Within DFT (r2SCAN), tetragonal ZrNb2Tc3 in P4/mmm, #123 is found to have a reflectance at 450 nm of 59 %, a reflectance at 550 nm of 63 %, a reflectance at 633 nm of 63 % and a reflectance at 650 nm of 61 %.

Within r2SCAN+rVV10, monoclinic Cs2SrZn2Se4 in C2/m, #12 is found to have an electron DOS mass m_de of 0.26 m_0, a conduction band effective density of states N_c at 300 K of 3.4e+18 cm⁻³, a CB1–CB2 separation of 0.24 eV, a hole effective mass m_h* of 1.1 m_0, a m_dh* of 4.0 m_0 and an effective valence band density of states (300 K) of 2e+20 cm⁻³.

triclinic Y2W2O9 in P-1, #2 was studied in DFT (r2SCAN), where its ΔE_hull equals 42 meV atom⁻¹, its cohesive energy per atom equals 6.81 eV per atom, its density ρ equals 7.16 g/cm3 and its ΔE_f with SOC equals -2.973 eV per atom.

Within DFT (r2SCAN), Ca2Rh4ZnAs3 in P-4m2 is found to have a Re(ε) at 633 nm of -4.0 and an ε″(633 nm) of 17.

trigonal Co3Be2Si in P-3m1, #164 was studied in DFT (r2SCAN), where its Re(ε) at 633 nm equals 1.8 and its ε″(633 nm) equals 19.

LaGeTe3 in P21/c was studied in r2SCAN+rVV10 shifted to the HSE06 gap, where its refractive index in the long-wavelength limit equals 3.20, its optical permittivity ε_opt equals 10.2, its index of refraction at 589 nm equals 4.18, its optical birefringence (λ → ∞) equals 0.108, its birefringence at a wavelength of 589 nm equals 0.443 and its absorption threshold for vertical transitions at α = 1 μm⁻¹ equals 1.74 eV.

hexagonal Ba3Rh(CN)3 in P63/m, #176 was studied in r2SCAN shifted to the HSE06 gap, where its ordinary index n_o at 589 nm (E ⊥ c) equals 4.54 and its refractive index at 589 nm for light polarized along c equals 3.00.

orthorhombic LiAg2BrCl2 in Cmc21, #36 was studied in r2SCAN+rVV10, where its c-axis hole mass m_h,c equals 1.8 m_0, its effective mass of holes in the a direction equals 2.9 m_0 and its hole effective mass along the b axis equals 6.7 m_0.

Within hybrid DFT (HSE06), CeScO3Cl in C2/m is found to have a calculated VBM–CBM gap of 3.6 eV.

RbBaAs3 in C2/m was studied in r2SCAN+rVV10, where its valence-band hole effective mass at an angle of 19° to a equals 1.4 m_0, its hole effective mass m_h* at 19° from the (001) normal equals 3.4 m_0 and its hole effective mass along the b axis equals 4.7 m_0.

monoclinic Zr2Rh3Cu4 in C2/m, #12 was studied in DFT (r2SCAN), where its imaginary part of the interband dielectric function at 3 eV equals 23 and its imaginary part of the interband dielectric function at 5 eV equals 11.

Within DFT (r2SCAN), SnSiO3 in P2/c is found to have a m_e* along b of 0.71 m_0, an electron mass 15° off the ab-plane normal of 2.3 m_0 and a m_e* (15° from [100]) of 7.3 m_0.

Within DFT (r2SCAN), tetragonal Ba2TaO4 in I4/mmm, #139 (remark: metallic, and in good metals electrons carry most of the heat) is found to have an electronic thermal conductivity from the Wiedemann–Franz law at 300 K of 21 W/m-K, a bulk-to-shear modulus ratio of 2.19, a longitudinal speed of sound of 5.10 km s⁻¹, a shear sound velocity of 2.72 km s⁻¹, a Debye sound velocity v_D of 3.04 km s⁻¹, a Debye characteristic temperature of 359 K and a κ_ph,min of 0.92 W/m-K.

monoclinic Ag2TeI8 in C2/m, #12 was studied in r2SCAN+rVV10, where its mean energy of the filled iodine 5p states measured from the valence band edge equals -1.84 eV.

Within DFT (r2SCAN), orthorhombic Nb2Ni3Zn in Fmmm, #69 is found to have a reflectance at 450 nm of 64 %, a reflectance at 550 nm of 59 %, a reflectance at 633 nm of 57 % and a reflectance at 650 nm of 57 %.

Within DFT (r2SCAN), orthorhombic LaAuZn2Ga in Imm2, #44 is found to have a nearest-neighbour bond length d(Zn–Ga) of 2.45 Å, a d_NN(Zn–Zn) of 2.58 Å, a nearest-neighbour bond length d(Au–Ga) of 2.59 Å and a nearest-neighbour bond length d(La–Ga) of 3.35 Å.